Calculated properties

According to harmonic transition-state theory on RPBE//rev-vdW-DF2, the step with initial state cyclo[C(CH$_2$CH$_3$)(O)CHCHCHCH]* and final state CH$_3$CH$_2$C(O)CHCHCHCH* on Ru (0001) has a log10 k$_f$(200 °C) in s⁻¹ of 5.8, a log10 k$_f$(300 °C) in s⁻¹ of 7.1, a log10 k$_f$(400 °C) in s⁻¹ of 8.0 and a log10 of the reverse rate coefficient in s⁻¹ at 300 °C of 1.9.
At the harmonic transition-state theory on optB88-vdW//rev-vdW-DF2 level, the reaction CHNH* → CH* + NH* on Al-terminated θ-CuAl2(001) (remark: the same calculation in rev-vdW-DF2 missed its lab check on barriers) shows a log10 k$_f$(200 °C) in s⁻¹ of 3.9, a log10 k$_f$(300 °C) in s⁻¹ of 5.5, a log10 k$_f$(400 °C) in s⁻¹ of 6.6 and a log10 of the reverse rate coefficient in s⁻¹ per surface site at 300 °C, for unit coverages of the reacting species of -7.9.
At the harmonic transition-state theory on optB88-vdW//rev-vdW-DF2 level, the reaction MoO2Br2* → MoO2Br* + Br* on Mo(110) precovered with 10.7 O per nm² (1.12 nm² cell) (remark: the same calculation in rev-vdW-DF2 missed its lab check on clean surfaces' barriers; the layer rearranges into a higher form than its reference, and a lower one may exist; it may split as it lands; the layer has a lower arrangement that the search missed; the barrier may be too high, as the path starts above the reactants' lowest state) shows a log10 k$_f$(200 °C) in s⁻¹ of 6.3, a log10 k$_f$(300 °C) in s⁻¹ of 7.5 and a log10 k$_f$(400 °C) in s⁻¹ of 8.3.
According to harmonic transition-state theory on optB88-vdW//rev-vdW-DF2, the reaction CH3C(CH2)OH* → CH3C(CH)OH* + H* on Rh(111) (remark: the same calculation in rev-vdW-DF2 missed its lab check on barriers) has a log10 k$_f$(200 °C) in s⁻¹ of 9.0, a log10 k$_f$(300 °C) in s⁻¹ of 9.7, a log10 k$_f$(400 °C) in s⁻¹ of 10.2, a log10 of the reverse rate coefficient in s⁻¹ per surface site at 300 °C, for unit coverages of the reacting species of 8.2 and a log10 of the reactive sticking probability at 300 °C of 0.0.
According to harmonic transition-state theory on RPBE//rev-vdW-DF2, the loss of one H atom from adsorbed HCN to the Ir(111) surface, leaving CN* and H* has a log10 k$_f$(200 °C) in s⁻¹ of 3.9, a log10 k$_f$(300 °C) in s⁻¹ of 5.6, a log10 k$_f$(400 °C) in s⁻¹ of 6.8, a log10 of the reverse rate coefficient in s⁻¹ per surface site at 300 °C, for unit coverages of the reacting species of 3.8 and a log10 of the reactive sticking probability at 300 °C of -5.9.
According to harmonic transition-state theory on r2SCAN+rVV10//rev-vdW-DF2, the reaction Ni(CH3N(CH3)CH2CHN(CH3)CH3)Cl2* → NiCl2* + CH3N(CH3)CH2CHN(CH3)CH3* on Al/Ni-terminated NiAl(110) (remark: the same calculation in rev-vdW-DF2 missed its lab check on barriers; the barrier may be far too high, as the path may not begin at the reactant's lowest pose) has a log10 k$_f$(200 °C) in s⁻¹ of -0.1, a log10 k$_f$(300 °C) in s⁻¹ of 2.4, a log10 k$_f$(400 °C) in s⁻¹ of 4.2 and a log10 of the reverse rate coefficient in s⁻¹ per surface site at 300 °C, for unit coverages of the reacting species of 1.0.
At the harmonic transition-state theory on r2SCAN+rVV10//rev-vdW-DF2 level, *TaBr$_5$ + *AlI$_2$ → *TaBr$_4$ + *AlBrI$_2$ on Al-terminated Al$_3$Ta(110) (remark: the same calculation in rev-vdW-DF2 missed its lab check on barriers; close to its periodic image, so may depend on the cell's size) shows a log10 of the forward rate constant in site⁻¹ s⁻¹ at 200 °C and unit coverages of 10.7, a log10 of the forward rate constant in site⁻¹ s⁻¹ at 300 °C and unit coverages of 11.0, a log10 of the forward rate constant in site⁻¹ s⁻¹ at 400 °C and unit coverages of 11.2 and a log10 of the reverse rate coefficient in s⁻¹ per surface site at 300 °C, for unit coverages of the reacting species of -1.0.
According to harmonic transition-state theory on optB88-vdW//rev-vdW-DF2, splitting of chemisorbed NH$_3$ into adsorbed NH$_2$ and a hydrogen adatom on Al-terminated Al$_3$Ti(110) (remark: the same calculation in rev-vdW-DF2 missed its lab check on barriers) has a log10 k$_f$(200 °C) in s⁻¹ of 2.0, a log10 k$_f$(300 °C) in s⁻¹ of 3.7, a log10 k$_f$(400 °C) in s⁻¹ of 5.0, a log10 of the reverse rate coefficient in s⁻¹ per surface site at 300 °C, for unit coverages of the reacting species of 0.4 and a log10 of the reactive sticking probability at 300 °C of -4.6.